Computed values

PBE gives hexagonal Ta5Si3 (space group P63/mcm) an electronic density of states near the Fermi level (within about 0.4 eV) of 0.612 states/eV per atom.
HSE03 predicts that a sheet of InSbSTe2 has a calculated band gap of 0.82 eV.